First-principles data

Formula; Space group; System; Method; Electron affinity (EA) [eV]
NaBaP; P-62m, No. 189; (10-10) face, 6.8 Å thin film; B3LYP; 1.58
SnGeO4; Cmmm, No. 65; (010) face, 6.6 Å thin film; GGA-PBE; 6.62
Sr2HfTiO6; I4/m, No. 87; (100) face, 8.4 Å thin film; LDA+U; 2.93
aluminium selenide; Cc, No. 9; (010) face, 10.0 Å thin film; PBE0@PBE; 3.48